DFT results

Formula & Symmetry & Functional & Net moment [μB per atom] \\
\hline
Ti3Mg2 & R-3m & vdW-DF-C09 & 0.4 \\
VN2F4 & P-1 & vdW-DF2 & 0.1 \\